DFT results

r2SCAN with spin–orbit coupling run on Li3BP2O8 [P-1], electrons finished: Seebeck coefficient at 600 K (doping 1e+18 per cm³) = -521 μV/K, Seebeck coefficient at 600 K (doping 1e+19 per cm³) = -325 μV/K, Seebeck coefficient at 600 K (doping 1e+20 per cm³) = -145 μV/K
r2SCAN+rVV10 run on AgOF2 [C2] finished: mean phonon frequency = 258 cm-1, Debye temperature of the mean phonon frequency = 494 K, widest phonon gap = 1140 cm-1, zero point energy = 47.9 meV/atom, isochoric specific heat at 298 K = 0.534 J/(g K)
r2SCAN and HSE06 run on LaGdO3 [Pnma] finished: strongest infrared line = 291 cm-1, strongest infrared line's intensity = 882 km/mol, total infrared intensity = 4825 km/mol, highest polar longitudinal frequency = 607 cm-1
r2SCAN and r2SCAN+rVV10 run on Ag2TeSeS2 [Cc] (remark: signs depend on the cell's orientation) finished: Pockels coefficient (r51) = 3.36 pm/V, Pockels coefficient (r21) = -1.35 pm/V, Pockels coefficient (r62) = -0.67 pm/V, Pockels coefficient (r11) = 0.65 pm/V
r2SCAN meta-GGA run on Cu2SiS3 [Imm2] finished: highest polar longitudinal frequency = 588 cm-1
r2SCAN+U run on monoclinic La2ZnMnO6 finished: vibrational free energy (50 K) = 58 meV/atom, vibrational free energy (100 K) = 57 meV/atom, vibrational free energy (200 K) = 46 meV/atom, vibrational free energy (298 K) = 28 meV/atom, vibrational free energy (600 K) = -66 meV/atom, vibrational free energy (1000 K) = -247 meV/atom
HSE06 with spin–orbit coupling run on Sr3CaPtO6 [R-3c], holes (remark: The holes are so heavy that they may hop rather than move in bands, which the calculation assumes) finished: Seebeck coefficient at 600 K (doping 1e+18 per cm³) = 779 μV/K, Seebeck coefficient at 600 K (doping 1e+19 per cm³) = 581 μV/K, Seebeck coefficient at 600 K (doping 1e+20 per cm³) = 382 μV/K, Seebeck coefficient at 600 K (doping 1e+21 per cm³) = 180 μV/K
r2SCAN meta-GGA run on Ba4InTaO8 [Cmmm] finished: rms displacement at 298 K (Ba, a) = 0.089 Å, rms displacement at 298 K (Ba, b) = 0.074 Å, rms displacement at 298 K (Ba, c) = 0.091 Å, rms displacement at 298 K (In, a) = 0.060 Å, rms displacement at 298 K (In, b) = 0.067 Å, rms displacement at 298 K (In, c) = 0.060 Å
r2SCAN+U run on BaSrFe4O8 [P-31m], 300 K finished: frequency below which heat is carried in 100 nm grains (50%) = 90 cm-1, frequency below which heat is carried in 100 nm grains (90%) = 278 cm-1
r2SCAN+U and HSE06 run on Gd3FeO6 [Cmc21] finished: elastic constant (C44) = 52.4 GPa, elastic constant (C55) = 47.2 GPa, elastic constant (C66) = 47.2 GPa
r2SCAN meta-GGA run on SrSeF6 [R-3m] (remark: has imaginary modes; without LO-TO splitting) finished: top optical phonon = 566 cm-1
r2SCAN+rVV10 run on Sr3ScP3 [Pnma] finished: mean phonon frequency (Sr) = 112 cm-1, mean phonon frequency (Sc) = 226 cm-1, mean phonon frequency (P) = 221 cm-1